First-principles data

Cd<sub>3</sub>Mn<sub>3</sub>S<sub>2</sub>Se<sub>4</sub> (space group P-3m1, no. 164) by hybrid DFT (HSE06) (remark: not the ground state) -> max. atomic spin moment m<sub>s</sub> 4.698 μ_B